Calculated properties

CaHfF6 (Fm-3m) was studied in r²SCAN, where its formation energy equals -4.1 eV/atom.
Within r²SCAN, tetragonal Ca<sub>2</sub>Ni<sub>3</sub>ZnP<sub>4</sub> (P-4m2, tetragonal) is found to have a nearest neighbours (Ni–P) of 2.26 Å, a nearest neighbours (Zn–P) of 2.41 Å and a nearest neighbours (Ca–P) of 3.02 Å.
Within r²SCAN, tetragonal Cu<sub>2</sub>BeSiS<sub>4</sub> (I-42m, tetragonal) is found to have a mean Bader charge (Cu) of 0.53 e, a mean Bader charge (Be) of 1.67 e, a mean Bader charge (Si) of 2.62 e and a mean Bader charge (S) of -1.34 e.
Within r2SCAN+rVV10 shifted to the HSE06 gap, tetragonal Sr<sub>8</sub>P<sub>5</sub>H (I-4, tetragonal) is found to have a refractive index at 589 nm (across c) of 3.02 and a refractive index at 589 nm (along c) of 3.15.
Within r²SCAN, La4TiN5 (I4) is found to have a colour CIELAB (L*) of 56, a colour CIELAB (a*) of -1, a colour CIELAB (b*) of -4 and a colour CIELAB (C*) of 4.
Within r2SCAN+U, Mn3WO6 (R-3) is found to have a bulk over shear modulus of 2.78, a longitudinal sound speed of 5.74 km/s, a transverse sound speed of 2.83 km/s, a mean sound speed of 3.18 km/s, a Debye temperature of 414 K and a minimum lattice thermal conductivity of 1.2 W/(m K).
Within r2SCAN+U+rVV10, monoclinic Fe<sub>2</sub>TiCl<sub>8</sub> (C2/m, monoclinic) is found to have a volume of 25 Å³/atom.
monoclinic CaIn<sub>2</sub>Sn<sub>6</sub> (C2/m, monoclinic) was studied in r²SCAN, where its plasma frequency equals 5.70 eV, its rms Fermi velocity equals 8.96 ×10⁵ m/s, its resistivity times mean free path equals 14.4 ×10⁻¹⁶ Ω m², its lowest plasma frequency equals 4.74 eV, its highest plasma frequency equals 6.34 eV and its resistivity times mean free path along best axis equals 11.7 ×10⁻¹⁶ Ω m².
orthorhombic Ba<sub>2</sub>RhPdBi<sub>4</sub> (Amm2, orthorhombic) was studied in r2SCAN+rVV10, where its elastic constant (C11) equals 97.7 GPa, its elastic constant (C12) equals 40.4 GPa, its elastic constant (C13) equals 51.7 GPa, its elastic constant (C22) equals 73.7 GPa, its elastic constant (C23) equals 36.9 GPa and its elastic constant (C33) equals 92.3 GPa.
Ba2SrBiO5 (Cmc21) was studied in r²SCAN, where its bulk modulus equals 71 GPa.
Within r²SCAN, Zr3Pt (Cmcm) is found to have a plasma frequency of 2.62 eV, a rms Fermi velocity of 2.40 ×10⁵ m/s, a resistivity times mean free path of 19.3 ×10⁻¹⁶ Ω m², a lowest plasma frequency of 2.11 eV, a highest plasma frequency of 3.10 eV and a resistivity times mean free path along best axis of 14.8 ×10⁻¹⁶ Ω m².
YZn11Al (C2/m) was studied in r²SCAN, where its colour CIELAB (L*) equals 87, its colour CIELAB (a*) equals -1, its colour CIELAB (b*) equals -2 and its colour CIELAB (C*) equals 2.
cubic Cs<sub>3</sub>SbS<sub>3</sub> (P2<sub>1</sub>3, cubic) was studied in r2SCAN+rVV10, where its bulk modulus equals 15 GPa.
Within HSE06, cubic HfZrFe<sub>4</sub> (F-43m, cubic) is found to have a calculated band gap of 0.0 eV.
trigonal SrSn<sub>2</sub>Ge<sub>2</sub> (P-3m1, trigonal) was studied in r²SCAN, where its unscreened plasma energy of free electrons equals 3.75 eV, its least unscreened plasma energy over polarisations equals 1.43 eV, its lowest plasmon equals 13.39 eV, its interband onset equals 0.58 eV, its sunlight absorbed by an opaque piece equals 45 % and its daylight through a 10 nm film equals 14 %.
Within r²SCAN, tetragonal SrNiRhAs<sub>2</sub> (P4/nmm, tetragonal) is found to have a nearest neighbours (Ni–As) of 2.40 Å, a nearest neighbours (Rh–As) of 2.53 Å and a nearest neighbours (Sr–As) of 3.18 Å.